Simulation summary

MgHg4SeTe4 (Imm2), on the lattice of CdHg4SeTe4 | hybrid DFT (HSE06) | calculated minimum direct energy gap 0.375 eV
tetragonal WC (P4/nmm), +1.5% (100) biaxial strain | DFT (r2SCAN) | DOS within ~0.2 eV of E_F 0.459 states/eV per atom | Fermi velocity averaged over the Fermi surface 7.445 10⁵ m/s | strain energy per atom 8.531 meV per atom | mean in-plane normal stress in the tension-positive convention 8.993 GPa
rhombohedral LaGaO3 (R-3c), strained +5.4% in shear between [0001] and [1-100] | HSE06+BSE | n(589 nm) with excitonic effects 2.182
tetragonal V2PdLi (P4/mmm) | DFT (PBEsol) (remark: doubtful) | Fermi velocity averaged over the Fermi surface 3.156 10⁵ m/s
rhombohedral NaClF6 (R-3) | DFT (PBEsol) | calculated minimum direct energy gap 2.907 eV
tetragonal ordered ZrPdCuGa0.5Al0.25In0.25 (I-42m) | AM05 (remark: doubtful: it includes the strain energy of another functional's geometry) | enthalpy of formation -0.56 eV atom⁻¹
trigonal MgZn2SeTe2 (P3m1) | DFT (r2SCAN) | orientationally averaged effective hole mass (harmonic average) 0.322 m_e
monoclinic MgCd2Zn3Te6 (Cm) | PET-OMat-S (machine-learned potential) | bulk modulus B_0 37 GPa
rhombohedral MgScAlHfO6 (R3), same cell size and shape as MgAlGaHfO6 | DFT (r2SCAN) | calculated bandgap energy 5.24 eV
cubic AgTaO3 | DFT (r2SCAN) | calculated minimum direct energy gap 2.606 eV
orthorhombic La2ScTe (Cmme) | hybrid DFT (HSE06) | enthalpy of formation -0.52 eV atom⁻¹
trigonal ordered Cs1.5Na1.5Bi (P3m1) | hybrid DFT (HSE06) | calculated minimum direct energy gap 0.163 eV